| Formula | Space group | Case | Theory | Result | experiment |
|---|---|---|---|---|---|
| tetragonal rutile tin(IV) oxide | - | - | r²SCAN | theoretical smallest direct gap 1.732 eV | band gap = 3.5 eV (approximate) |
| silver tetracyanoborate (AgBC4N4) | P-43m, no. 215 | +1.6% biaxial strain in the (001) plane | HSE | theoretical smallest direct gap 6.107 eV; median energy of the optical transitions 10.56 eV; energy relative to the unstrained cell 0.380 meV/atom; mean in-plane stress, positive in tension 0.199 GPa | - |
| ordered In0.375Al0.625P0.125As0.875 | R3m, no. 160 | - | GGA-PBEsol | theoretical smallest direct gap 0.585 eV | - |
| C10H9N3 | P-1, no. 2 | - | DD-RSH-CAM | theoretical smallest direct gap 5.284 eV | - |
| HfClI3 | P63mc | - | GW (G0W0@r²SCAN) | theoretical smallest direct gap 5.723 eV | - |
| V4Fe2NiPtSn4 | I-4, no. 82 | - | GGA-PBEsol | theoretical smallest direct gap 0.504 eV | - |
| Sr2CaBr6 | C2/m, no. 12 | +1.5% uniaxial strain along [001], other dimensions held | HSE06+D3 | theoretical smallest direct gap 5.464 eV; energy relative to the unstrained cell 0.670 meV/atom; uniaxial stress, positive in tension 0.490 GPa | - |
| BaSrGeAs2 | P21, no. 4 | -0.75% biaxial strain in the (001) plane | r²SCAN | theoretical smallest direct gap 0.998 eV | - |
| SrPbW2Se8 | I-4, no. 82 | - | WC | theoretical smallest direct gap 0.845 eV | - |
| C16H10ZnN4S4 | C2, no. 5 | - | HSE06+D3(BJ) | theoretical smallest direct gap 3.691 eV; hole mass (harmonic mean over directions) 3.771 m_e | - |
| CuAuBi2Te6 | Cm, no. 8 | - | r²SCAN+D3(BJ) | theoretical smallest direct gap 0.412 eV | - |
| dehydroxylated pyrophyllite (Al2Si4O11) | P-1 | - | r²SCAN+D3(BJ) | theoretical smallest direct gap 4.936 eV | - |
| NaLi2LuP2 | P-3m1 | - | r²SCANh | theoretical smallest direct gap 2.317 eV | - |
| MgHg2Be2Te5 | R3m, no. 160 | at 4 GPa | M06-HF | theoretical smallest direct gap 6.466 eV | - |
| ScBiO4 | Cmmm, no. 65 | +1% biaxial strain in the (010) plane, other dimensions held | GW (G0W0@HSE06) | theoretical smallest direct gap 2.167 eV; median energy of the optical transitions 8.440 eV | - |
| C3IN | P21/m, no. 11 | on the lattice of C3BrN | rev-vdW-DF2 | theoretical smallest direct gap 2.727 eV | - |